Calculated properties

LAK on r2SCAN geometries run on cubic SiC (3C, F-43m) doped with 7.6×10²⁰ cm⁻³ Al (1.56% of the C sites), periodic array of neutral dopants, at the undoped r2SCAN lattice, no spin-orbit coupling (remark: not checked against measurements) finished: theoretical mean energy of the second-lowest majority-spin impurity band in the gap (above the valence band edge) = 1.20 eV, theoretical bottom of the second-lowest majority-spin impurity band in the gap (above the valence band edge) = 1.08 eV, theoretical top of the second-lowest majority-spin impurity band in the gap (above the valence band edge) = 1.33 eV, filling of the second-lowest majority-spin impurity band in the gap = 100 %, share on Al of the second-lowest majority-spin impurity band in the gap = 20 %, share on Al's neighbors of the second-lowest majority-spin impurity band in the gap = 29 %
TASK on r2SCAN geometries run on β polymorph of Ga2O3 (C2/m) with 9.5×10²⁰ tungsten atoms per cm³ in place of 2.5% of its gallium atoms, periodic array of neutral dopants, site beside 6 O, at the undoped r2SCAN lattice, no spin-orbit coupling (remark: not checked against measurements) finished: theoretical mean energy of the second-lowest majority-spin impurity band in the gap (above the valence band edge) = 3.78 eV, theoretical bottom of the second-lowest majority-spin impurity band in the gap (above the valence band edge) = 3.77 eV, theoretical top of the second-lowest majority-spin impurity band in the gap (above the valence band edge) = 3.78 eV, filling of the second-lowest majority-spin impurity band in the gap = 100 %, share on W of the second-lowest majority-spin impurity band in the gap = 79 %, share on W's neighbors of the second-lowest majority-spin impurity band in the gap = 14 %
TASK on r2SCAN geometries run on 3C-SiC (F-43m) with Al on 3.12% of the C sites (1.5×10²¹ cm⁻³), periodic array of neutral dopants, at the undoped r2SCAN lattice, no spin-orbit coupling (remark: not checked against measurements; the valence band edge is ill-defined) finished: theoretical mean energy of the second-lowest majority-spin impurity band in the gap (above the valence band edge) = 1.10 eV, theoretical bottom of the second-lowest majority-spin impurity band in the gap (above the valence band edge) = 0.99 eV, theoretical top of the second-lowest majority-spin impurity band in the gap (above the valence band edge) = 1.27 eV, filling of the second-lowest majority-spin impurity band in the gap = 100 %, share on Al of the second-lowest majority-spin impurity band in the gap = 19 %, share on Al's neighbors of the second-lowest majority-spin impurity band in the gap = 28 %
HSE06 on r2SCAN geometries run on Sb-doped 4H-SiC (P6₃mc, 3.0×10²¹ cm⁻³, 6.25% of C sites substituted), periodic array of neutral dopants, site beside 4 Si (hexagonal), at the undoped r2SCAN lattice, site symmetry 3m, no spin-orbit coupling (remark: not checked against measurements; another form is close in energy, and other methods may prefer it; the valence band edge is ill-defined) finished: theoretical mean energy of the second-lowest majority-spin impurity band in the gap (above the valence band edge) = 1.12 eV, theoretical bottom of the second-lowest majority-spin impurity band in the gap (above the valence band edge) = 0.020 eV, theoretical top of the second-lowest majority-spin impurity band in the gap (above the valence band edge) = 1.92 eV, filling of the second-lowest majority-spin impurity band in the gap = 100 %, share on Sb of the second-lowest majority-spin impurity band in the gap = 45 %, share on Sb's neighbors of the second-lowest majority-spin impurity band in the gap = 19 %
HSE06 on r2SCAN geometries run on C2/m β-Ga2O3 with 4.17% Mo-for-Ga substitution (1.6×10²¹ dopants per cm³), periodic array of neutral dopants, site beside 6 O, at the undoped r2SCAN lattice, no spin-orbit coupling (remark: not checked against measurements) finished: theoretical mean energy of the second-lowest majority-spin impurity band in the gap (above the valence band edge) = 2.71 eV, theoretical bottom of the second-lowest majority-spin impurity band in the gap (above the valence band edge) = 2.64 eV, theoretical top of the second-lowest majority-spin impurity band in the gap (above the valence band edge) = 2.76 eV, filling of the second-lowest majority-spin impurity band in the gap = 100 %, share on Mo of the second-lowest majority-spin impurity band in the gap = 78 %, share on Mo's neighbors of the second-lowest majority-spin impurity band in the gap = 15 %
LAK on r2SCAN geometries run on β polymorph of Ga2O3 (C2/m) with 9.5×10²⁰ molybdenum atoms per cm³ in place of 2.5% of its gallium atoms, periodic array of neutral dopants, site beside 6 O, at the undoped r2SCAN lattice, no spin-orbit coupling (remark: not checked against measurements) finished: theoretical mean energy of the second-lowest majority-spin impurity band in the gap (above the valence band edge) = 2.57 eV, theoretical bottom of the second-lowest majority-spin impurity band in the gap (above the valence band edge) = 2.53 eV, theoretical top of the second-lowest majority-spin impurity band in the gap (above the valence band edge) = 2.61 eV, filling of the second-lowest majority-spin impurity band in the gap = 100 %, share on Mo of the second-lowest majority-spin impurity band in the gap = 79 %, share on Mo's neighbors of the second-lowest majority-spin impurity band in the gap = 14 %